{"compound": "gas-phase reaction e + CF3NO → CF3N + O⁺ + 2e", "system": "parent molecule: trifluoronitrosomethane", "method": "PBE0-D3(BJ)//ωB97X-D3(BJ)", "thermochemical threshold energy at 0 K [eV]": 18.69}
{"compound": "CsCl-type NiAl(110) / one sheet of 2H-MoS2 / CsCl-type NiAl(110) junction", "system": "layers listed bottom up, coincidence at 9:12:9 surface cells, strain ≤ 1.7%, successive twists 14° then 14° between close-packed directions, zigzag direction for the 2D sheet", "method": "r²SCAN+rVV10", "remark": "an idealized interface", "net Bader charge per area of the lower NiAl [e/nm²]": 2.9, "net Bader charge per area of the 2H-MoS2 [e/nm²]": -5.7, "net Bader charge per area of the upper NiAl [e/nm²]": 2.8}